DFT results

* LaNiCuGa2 [P4/nmm]: DFT-r2SCAN field gradient Vzz (La) 1.29 ×10²¹ V/m², field gradient's asymmetry (La) 0.00, quadrupole coupling size (La) 6.41 MHz, highest NQR line (La) 1.37 MHz, field gradient Vzz (Ni) 1.26 ×10²¹ V/m², field gradient's asymmetry (Ni) 0.00
* SrLa3Co8P8 [P4/mmm]: DFT-r2SCAN field gradient Vzz (Sr) -2.77 ×10²¹ V/m², field gradient's asymmetry (Sr) 0.00, quadrupole coupling size (Sr) 20.4 MHz, highest NQR line (Sr) 3.40 MHz
* LaHBrCl [R3m]: r2SCAN+rVV10 field gradient Vzz (Cl) -0.25 ×10²¹ V/m², field gradient's asymmetry (Cl) 0.00, quadrupole coupling size (Cl) 0.503 MHz, highest NQR line (Cl) 0.251 MHz
* Cs2AlBS4 [Fddd]: r2SCAN+rVV10 field gradient Vzz (S) 9.96 ×10²¹ V/m², field gradient's asymmetry (S) 0.67, quadrupole coupling size (S) 16.7 MHz, highest NQR line (S) 8.96 MHz
* CaAg2Au2 [I4/mmm]: DFT-r2SCAN field gradient Vzz (Ca) 2.41 ×10²¹ V/m², field gradient's asymmetry (Ca) 0.00, quadrupole coupling size (Ca) 2.37 MHz, highest NQR line (Ca) 0.509 MHz, field gradient Vzz (Ag) 2.36 ×10²¹ V/m², field gradient's asymmetry (Ag) 0.00
* CeScSi [I4/mmm]: DFT-r2SCAN field gradient Vzz (Sc) 2.04 ×10²¹ V/m², field gradient's asymmetry (Sc) 0.62, quadrupole coupling size (Sc) 10.9 MHz, highest NQR line (Sc) 2.23 MHz, field gradient Vzz (Si) -0.29 ×10²¹ V/m², field gradient's asymmetry (Si) 0.00
* Mg3Ag2Zn [P4/mmm]: DFT-r2SCAN field gradient Vzz (Ag) -0.03 ×10²¹ V/m², field gradient Vzz (Zn) -0.65 ×10²¹ V/m², field gradient's asymmetry (Zn) 0.00, quadrupole coupling size (Zn) 1.93 MHz, highest NQR line (Zn) 0.578 MHz
* Tl3LaO6 [P2_1/m]: DFT-r2SCAN field gradient Vzz (La) 6.03 ×10²¹ V/m², field gradient's asymmetry (La) 0.30, quadrupole coupling size (La) 30.1 MHz, highest NQR line (La) 6.38 MHz
* YTaON2 [Pnma]: DFT-r2SCAN field gradient Vzz (Y) -3.74 ×10²¹ V/m², field gradient's asymmetry (Y) 0.23, field gradient Vzz (Ta) 35.6 ×10²¹ V/m², field gradient's asymmetry (Ta) 0.23, quadrupole coupling size (Ta) 2730 MHz, highest NQR line (Ta) 582 MHz
* YPt2AlSi [P4/nmm]: DFT-r2SCAN field gradient Vzz (Y) 4.27 ×10²¹ V/m², field gradient's asymmetry (Y) 0.00, field gradient Vzz (Al) -0.27 ×10²¹ V/m², field gradient's asymmetry (Al) 0.00, quadrupole coupling size (Al) 0.970 MHz, highest NQR line (Al) 0.291 MHz
* (C6H4O2)(C6I2F4) [P-1]: r2SCAN+rVV10 field gradient Vzz (O) -18.7 ×10²¹ V/m², field gradient's asymmetry (O) 0.36, quadrupole coupling size (O) 11.6 MHz, highest NQR line (O) 3.39 MHz, field gradient Vzz (I) 128 ×10²¹ V/m², field gradient's asymmetry (I) 0.09
* ZrBrCl2 [Amm2]: r2SCAN+rVV10 field gradient Vzz (Zr) -13.7 ×10²¹ V/m², field gradient's asymmetry (Zr) 0.04, quadrupole coupling size (Zr) 58.2 MHz, highest NQR line (Zr) 17.5 MHz, field gradient Vzz (Br) -8.66 ×10²¹ V/m², field gradient's asymmetry (Br) 0.80
* Ca2PbCl6 [P-31m]: r2SCAN+rVV10 field gradient Vzz (Ca) 0.52 ×10²¹ V/m², field gradient's asymmetry (Ca) 0.00, quadrupole coupling size (Ca) 0.508 MHz, highest NQR line (Ca) 0.109 MHz, field gradient Vzz (Pb) 2.40 ×10²¹ V/m², field gradient's asymmetry (Pb) 0.00
* La3RuSn2 [Pnma]: DFT-r2SCAN field gradient Vzz (Ru) 12.0 ×10²¹ V/m², field gradient's asymmetry (Ru) 0.86, quadrupole coupling size (Ru) 134 MHz, highest NQR line (Ru) 36.2 MHz
* monoclinic bismuth chromite: r2SCAN+U field gradient Vzz (Bi) -34.1 ×10²¹ V/m², field gradient's asymmetry (Bi) 0.14, quadrupole coupling size (Bi) 348 MHz, highest NQR line (Bi) 58.0 MHz
* HfTi2Zn [P4/mmm]: DFT-r2SCAN field gradient Vzz (Hf) 4.05 ×10²¹ V/m², field gradient's asymmetry (Hf) 0.00, quadrupole coupling size (Hf) 330 MHz, highest NQR line (Hf) 70.8 MHz, field gradient Vzz (Ti) 1.26 ×10²¹ V/m², field gradient's asymmetry (Ti) 0.84
* Li2PtBr6 [P-31m]: r2SCAN+rVV10 field gradient Vzz (Li) 0.011 ×10²¹ V/m², field gradient's asymmetry (Li) 0.00, quadrupole coupling size (Li) 0.010 MHz, highest NQR line (Li) 0.005 MHz, field gradient Vzz (Br) 55.0 ×10²¹ V/m², field gradient's asymmetry (Br) 0.07
* Zn2PdF8 [C2/m]: DFT-r2SCAN field gradient Vzz (Zn) -2.93 ×10²¹ V/m², field gradient's asymmetry (Zn) 0.29, quadrupole coupling size (Zn) 8.65 MHz, highest NQR line (Zn) 2.55 MHz
* Mg6In5Ga [C2/m]: DFT-r2SCAN field gradient Vzz (Ga) -8.18 ×10²¹ V/m², field gradient's asymmetry (Ga) 0.02, quadrupole coupling size (Ga) 33.8 MHz, highest NQR line (Ga) 16.9 MHz
* BaHfCuAs3 [Cmcm]: DFT-r2SCAN field gradient Vzz (Ba) 11.2 ×10²¹ V/m², field gradient's asymmetry (Ba) 0.25, quadrupole coupling size (Ba) 63.8 MHz, highest NQR line (Ba) 32.2 MHz, field gradient Vzz (Hf) -13.8 ×10²¹ V/m², field gradient's asymmetry (Hf) 0.58
* Mg2ZrNi9 [R-3m]: DFT-r2SCAN field gradient Vzz (Mg) 0.09 ×10²¹ V/m², field gradient's asymmetry (Mg) 0.00, quadrupole coupling size (Mg) 0.423 MHz, highest NQR line (Mg) 0.127 MHz, field gradient Vzz (Zr) 8.40 ×10²¹ V/m², field gradient's asymmetry (Zr) 0.00
* Zr2V3W [R-3m]: DFT-r2SCAN field gradient Vzz (Zr) 5.70 ×10²¹ V/m², field gradient's asymmetry (Zr) 0.08, quadrupole coupling size (Zr) 24.3 MHz, highest NQR line (Zr) 7.27 MHz, field gradient Vzz (V) 1.75 ×10²¹ V/m², field gradient's asymmetry (V) 0.63
* SrPd3Si [P4/nmm]: DFT-r2SCAN field gradient Vzz (Sr) 0.68 ×10²¹ V/m², field gradient's asymmetry (Sr) 0.00, quadrupole coupling size (Sr) 5.02 MHz, highest NQR line (Sr) 0.836 MHz, field gradient Vzz (Si) -3.10 ×10²¹ V/m², field gradient's asymmetry (Si) 0.00
* MgV2Ir3 [P4/mmm]: DFT-r2SCAN field gradient Vzz (Mg) -0.10 ×10²¹ V/m², field gradient's asymmetry (Mg) 0.00, quadrupole coupling size (Mg) 0.501 MHz, highest NQR line (Mg) 0.150 MHz, field gradient Vzz (V) 0.80 ×10²¹ V/m², field gradient's asymmetry (V) 0.00